DFT results

According to ωB97M-V//ωB97X-D3(BJ), gaseous SeCl(SMe) (name: chloro(methanethiolato)selenium) has a change in the cation's energy on relaxing from the neutral's geometry of -0.44 eV and a change in the anion's energy on relaxing from the neutral's geometry of -1.31 eV.
At the DFT (r2SCAN) level, an interstitial H2 molecule in amorphous In-Ga-Zn oxide (In:Ga:Zn = 2:1:1) (remark: a learned potential made the glass; not checked against measurements) shows a standard deviation over sites beside voids of the lowest single-hop barrier (charge 0, from H2 to one H on metal and a hydroxyl) of 0.18 eV and a standard deviation over sites beside voids of the lowest single-hop barrier (charge 0, H2 moves to another place) of 0.32 eV.
According to LDA on r2SCAN+rVV10 geometries, (Sc_Ga, O_N) defect pair at the 180° domain wall parallel to (21-30) in hexagonal wurtzite GaN (an IDB* with a kink every 2½ cells, whose step moves those kinks, charge +1, defect at (0.333, 0.667, 0) and (0.333, 0.667, -0.5) of the non-polar parent's cell, one defect per 87 Å² of wall) (remark: not checked against measurements; uncorrected for its images' field, which can attract the wall) has a barrier for the wall to step through the defect (easier direction) of 0.706 eV, a barrier for the wall to step through the defect (harder direction) of 0.865 eV, a highest overall climb for the wall to pass the defect (easier direction) of 1.300 eV and a highest overall climb for the wall to pass the defect (harder direction) of 1.560 eV.
At the HSE06 on r2SCAN geometries level, Si [Fd-3m] (under a constant hydrostatic tension of 2 GPa, in tension along [100], other stresses relaxed, stress and strain counted from the hydrostatic state) (remark: on a coarse k-mesh that may miss the band edges) shows a band gap (at r2SCAN's highest stress) of 0.00 eV.
At the r2SCAN on r2SCAN+rVV10 geometries level, intact adsorbed pyridine on am-Al2O3 with a surface OH concentration of 7.2 per nm² (coverage 0.90 per nm²) (remark: one small patch, and a learned potential made the glass; the surface is metastable, as it has a lower form) shows a shift of the vacuum level by the adsorbate (relative to the adsorbate-free surface) of -1.05 eV.
At the transition-state theory on r2SCAN+rVV10 level, the reaction Mo(NtBu)2(NMe2)2 → Mo(NtBu)(NMe2)2* + NtBu* (Mo(NtBu)2(NMe2)2 = bis(tert-butylimido)bis(dimethylamido)molybdenum) at a full inhibitor layer of (dimethylamino)trimethylsilane (bound by SiMe3(NMe2) → SiC5H14N* + ½ H2; 2.0 per nm²), less one molecule per cell, on bare Mo(110) (1.54 nm² cell, gas at 10 Pa) (remark: not checked against measurements; the inhibitors move aside, over an unknown barrier; the product can fall back, so it assumes a further step that takes 1 s; with estimated vibrations) shows a log10 of the net rate per site in s⁻¹, ignoring competing reactions (150 °C) of 1.5, a log10 of the net rate per site in s⁻¹, ignoring competing reactions (250 °C) of 1.2 and a log10 of the net rate per site in s⁻¹, ignoring competing reactions (350 °C) of 1.0.
At the PBE0-D3(BJ) level, the gas-phase reaction Ir(Me-amd)(C2H4)2 → Ir(Me-amd)(C2H4) + C2H4 (Me-amd: N,N'-dimethylacetamidinato) (remark: not checked against measurements) shows a bond dissociation enthalpy at 298 K of 213.4 kJ/mol and a reaction entropy at 298 K and 1 bar of 174 J/(mol K).
At the PBE0-D3(BJ)/SMD//B3LYP-D4 level, the aqueous oxidation of the Ge-Ge bond of GeH2(GeH3)-GeH3 (a cluster model of germanium) by H2O2 with HF (3 further explicit waters, etchant at 1 mol/L, its parts already together, one-step oxidation) (remark: this method missed its lab check; the change with temperature is unreliable; B3LYP-D4 and ωB97M-V disagree, so the saddle may be misplaced; ωB97M-V's barriers for Ge and SiGe are far above those from measured etch rates) shows a log10 of the Eyring rate per bond in s⁻¹ (80 °C, 1 mol/L of preassociated etchant) of -10.2.
According to DFT (r2SCAN), Ti-site Ru in amorphous TiSi (mean over sites) (remark: not checked against measurements; a learned potential made the glass) has a substitution energy (against bulk Ru and bulk Ti) of 0.28 eV.
At the hybrid DFT (HSE06) level, C40 NbSi2 [P6_222] (remark: not checked against measurements) shows a ballistic conductance per area (across the (0001) plane) of 0.339 ×10¹⁵ S/m², a ballistic conductance per area (across the (10-10) plane) of 0.349 ×10¹⁵ S/m², a ballistic conductance per area (across the (11-20) plane) of 0.364 ×10¹⁵ S/m², a ballistic conductance per area (across the (10-11) plane) of 0.376 ×10¹⁵ S/m² and a ballistic conductance per area (mean over all planes) of 0.368 ×10¹⁵ S/m².
At the rev-vdW-DF2//r2SCAN+rVV10 level, the reaction O-Hf(NEtMe)3* + HCOOH → O-Hf(NEtMe)2(O2CH)* + HNEtMe (co-reactant's ligand exchange; following O-H* + Hf(NEtMe)4 → O-Hf(NEtMe)3* + HNEtMe; the grafted Hf is bonded to one O and one OH of the surface) on OH-terminated α-cristobalite SiO2(101), 4.9 single SiOH/nm² (1.63 nm² cell) (remark: not checked against measurements; other bonds change too) shows a reaction energy (from the separated reactants to the separated products) of -1.72 eV and a reaction energy (from the separated reactants to the adsorbed products, before desorption) of -1.58 eV.
At the ωB97M(2)//PBE0-D3(BJ) level, the gas-phase reaction Al(CH3)I2 → Al(CH3)I + I (remark: not checked against measurements) shows a reaction enthalpy at 298 K of 344.4 kJ/mol.
At the DD-RSH-CAM level, substitutional Er in diamond-cubic germanium [Fd-3m] (remark: this method missed its lab check) shows a highest stable charge of 0.00 e and a lowest stable charge of -1 e.
At the a collision-limit estimate on PBE0-D3(BJ) with Lindemann falloff level, the gas-phase reaction Ru(cymene)(chd) → Ru(chd) + cymene (chd: 1,3-cyclohexadiene, cymene: p-cymene) (remark: not checked against measurements) shows a log10 of an upper bound on the rate constant in s⁻¹ (300 °C, in 100 Pa of N2) of -7.5.
According to r2SCAN+rVV10//rev-vdW-DF2, the loss of one H atom from adsorbed CH3C(O)NCH to the Rh(111) surface, leaving CH3C(O)NC* and H* (remark: not checked against measurements; the slab's lower magnetic state isn't used) has a reaction energy (each species adsorbed separately) of -0.38 eV.
At the HSE06 on r2SCAN geometries level, an O atom (bonded to 2 In and 2 Ga; 2.84 Å from the defect) at an O vacancy (charge +2; the missing O was bonded to 2 In and 1 Ga; nearest metals In at 2.1 Å, In at 2.2 Å, Ga at 2.2 Å, In at 3.2 Å and In at 3.9 Å) in a-InGaZnO (In:Ga:Zn = 4:1:1) (remark: such values missed their lab check; a learned potential made the glass) shows a quadrupole coupling C_Q of ¹⁷O of -3.09 MHz.
According to LAK on r2SCAN geometries, a Ga atom (neighbours O at 1.78, 1.78 and 1.86 Å; nearest metal Zn at 3.03 Å; 1.82 Å from the defect) with the most spin in its sphere at an O vacancy (charge +1; the missing O was bonded to 1 Ga and 3 Zn; nearest metals Ga at 1.8 Å, Zn at 1.9 Å, Zn at 2.1 Å, Zn at 2.6 Å and Zn at 3.3 Å) in a-InGaZnO (In:Ga:Zn = 1:3:6) (remark: not checked against measurements; a learned potential made the glass; the isotropic part lacks core polarization; this form is never the stable one in HSE06) has an isotropic ⁶⁹Ga hyperfine coupling of 555 MHz, a principal ⁶⁹Ga hyperfine value (smallest in size) of 509 MHz, a principal ⁶⁹Ga hyperfine value (middle in size) of 513 MHz and a principal ⁶⁹Ga hyperfine value (largest in size) of 643 MHz.
At the r2SCAN+rVV10//rev-vdW-DF2 level, Rh(CH3CH(CH2)CH3)Cl2* + H* → RhCl2* + CH3CH(CH3)CH3* on the Al/Rh-terminated RhAl(110) surface (remark: this method puts whole depositions too far uphill) shows a reaction energy (each species adsorbed separately) of -0.52 eV.
At the DFT (PBEsol) level, a substitutional As impurity at the O site (As_O) in monoclinic HfO2 (threefold O site, charge -1, As relaxed off the site) shows a distance from As to O (the nearest O among the neighbors of As and of its starting site) of 2.80 Å, a stretching force constant between As and O (the nearest O among the neighbors of As and of its starting site) of 3.6 eV/Å², a distance from As to O (the 2nd nearest O among the neighbors of As and of its starting site) of 2.94 Å and a stretching force constant between As and O (the 2nd nearest O among the neighbors of As and of its starting site) of 2.5 eV/Å².
According to HSE06 on r2SCAN geometries, an O atom (bonded to 1 In, 1 Ga and 1 Zn; 3.20 Å from the defect) at an O vacancy holding one H (charge +1; as H on metal; the missing O was bonded to 2 Ga and 1 Zn; nearest metals Ga at 1.8 Å, Zn at 2.0 Å, Ga at 2.8 Å, Zn at 3.2 Å and In at 3.3 Å) in InGaZnO4 (amorphous) (remark: such values missed their lab check; a learned potential made the glass) has a quadrupole coupling C_Q of ¹⁷O of 4.57 MHz.
At the harmonic transition-state theory on RPBE//rev-vdW-DF2 level, surface decomposition of CH3CHO* to CH3CO* + H* on the Si termination of CoSi2(111) shows a log10 of the forward rate constant in s⁻¹ (200 °C) of 7.2, a log10 of the forward rate constant in s⁻¹ (300 °C) of 8.3, a log10 of the forward rate constant in s⁻¹ (400 °C) of 9.0, a log10 of the backward rate constant in s⁻¹ (300 °C, per site at unit coverages) of 4.5 and a log10 of the reaction probability per collision from the gas (300 °C) of -8.9.
According to HSE06 on r2SCAN geometries, a Zn atom (bonded to 4 O; 2.88 Å from the defect) at interstitial H (charge -1; as a hydroxyl; nearest metals Zn at 2.5 Å, Zn at 2.5 Å, Zn at 2.6 Å, Ga at 2.7 Å and In at 2.8 Å) in a-InGaZnO (In:Ga:Zn = 1:1:2) (remark: such values missed their lab check; a learned potential made the glass; metals trap two of the electrons, and in HSE06 such forms are almost never as stable as charge +1; includes a lasting rearrangement of the glass) has a quadrupole coupling C_Q of ⁶⁷Zn of -28.8 MHz.
At the B2GP-PLYP-D3(BJ)//ωB97X-D3(BJ) level, the gas-phase dissociation Al(NEtMe)2 → Al(NEtMe) + NEtMe (remark: not checked against measurements) shows a bond dissociation energy at 0 K of 2.01 eV.
According to CCSD(T)//ωB97X-D3(BJ), the gas-phase electron-impact dissociative ionization PClBr2 + e⁻ → Cl⁺ + PBr2 + 2e⁻ (remark: not checked against measurements) has a thermochemical threshold energy at 0 K of 16.05 eV.
According to harmonic transition-state theory on RPBE//rev-vdW-DF2, breakdown of Ti(NH3)Br4 already adsorbed on N/Ti-terminated TiN(100) into TiBr4* and NH3* (remark: a lower minimum than the products' lies just after the saddle; only an estimate, as no saddle converged) has a log10 of the backward rate constant in s⁻¹ (300 °C, per site at unit coverages) of 11.2.
At the r2SCAN + T-matrix and Boltzmann transport level, a substitutional Rh impurity at the Si site (Rh_Si) in 3C-SiC [F-43m] (charge +1, no free-carrier scattering, 1e20 defects/cm³) (remark: this method missed its lab check on dopants that give free carriers; the defect's scattering is probably a little low; may not be converged in the phonon mesh) shows a lattice thermal conductivity at 200 K of 294 W/(m K), a lattice thermal conductivity at 400 K of 174 W/(m K) and a lattice thermal conductivity at 600 K of 125 W/(m K).
According to DFT (PBEsol), Mn_i migration in wurtzite GaN [P6_3mc] (path: the lowest for long-range travel within one plane, charge +2) (remark: a rival form or path lies close; the supercell may bias an open shell's anisotropy; not checked against measurements) has a slope of the migration barrier with tensile biaxial strain in the (001) plane of 64 meV/%, a slope of the migration barrier with tensile strain under uniaxial stress along [100] (minimum over orientations) of 17 meV/% and a slope of the migration barrier with tensile strain under uniaxial stress along [100] (maximum over orientations) of 30 meV/%.
At the PBE0-D3(BJ)/SMD//B3LYP-D4 level, the aqueous oxidation of the Si-Si bond of SiF-Si at a corner of a ten-atom cage cut from silicon and capped with H, as on a (111) face (a cluster model of silicon) by HO2⁻ (3 further explicit waters, etchant at 1 mol/L, multistep oxidation) (remark: this method missed its lab check) shows a Gibbs energy of the reactant complex relative to the separated reactants (25 °C) of 16.9 kJ/mol, a Gibbs energy of the first transition state relative to the separated reactants (Si-O forms and H transfer, 25 °C) of 48.3 kJ/mol, a Gibbs energy of the first intermediate relative to the separated reactants (adduct, 25 °C) of -5.2 kJ/mol, a Gibbs energy of the second intermediate relative to the separated reactants (with the bond broken and a new group on the center, 25 °C) of 12.9 kJ/mol, a Gibbs energy of the third transition state relative to the separated reactants (Si-O forms, O-O breaks and H transfer, 25 °C) of 51.9 kJ/mol and a Gibbs energy of the product complex relative to the separated reactants (25 °C) of -484.1 kJ/mol.
At the PBEsol on rescaled r2SCAN geometries level, an unsupported (111) film with a thickness of 3.07 nm, made of Al3Sc [Pm-3m] (13 atomic layers, with 3.5 H atoms/nm² adsorbed in an ordered layer on the top face, 300 K, current along [1-21]) (remark: not checked against measurements) shows a ballistic conductance per width of 14.3 G₀/nm, a ballistic conductance per cross-sectional area of 0.362 ×10¹⁵ S/m², a ratio to the bulk's ballistic conductance per area of 0.638, a ratio to the bulk's conductivity (at the same constant relaxation time) of 0.447 and a ratio to the clean film's ballistic conductance (along the same crystal direction) of 0.980.
At the optB88-vdW//rev-vdW-DF2 level, the reaction CH3C(CH2)(CH3)NH2* + O* → CH3C(CH)(CH3)NH2* + OH* on Ru(0001) (remark: not checked against measurements) shows a reaction energy (each species adsorbed separately) of 0.44 eV.
According to r2SCAN ΔSCF, a substitutional Sb impurity at the Hf site (Sb_Hf) in zircon-type HfSiO4 (charge +1, atom: Si with 4 O at 1.62 to 1.66 Å, 3.6 Å from the defect) (remark: such values missed their lab check; the frozen core may make Si's shifts 10 to 20% too large) has a core-level Si 2p binding-energy shift (relative to the perfect crystal) of 0.49 eV, an initial-state part of the Si 2p shift (relative to the perfect crystal) of 0.52 eV and a final-state (screening) part of the Si 2p shift (relative to the perfect crystal) of -0.03 eV.
According to transition-state theory on HSE06-D3(BJ)//r2SCAN+rVV10, Mo(C6H6)2 adsorbed on amorphous Ta2O5 with 4.7 OH per nm² (1.27 nm² cell, gas at 10 Pa) (remark: not checked against measurements; a structure isn't fully relaxed; one patch of a glass that a learned potential made; the slab has a lower form) has a log10 of the equilibrium fractional coverage by the intact molecule, ignoring reactions (250 °C) of -0.8.